At the HSE06 hybrid DFT level, a pair made of a Ge-for-Ga substitution and a S-for-O substitution in beta-Ga2O3 (remark: shallow levels aren't counted) shows a minimum stable defect charge q of 1 e.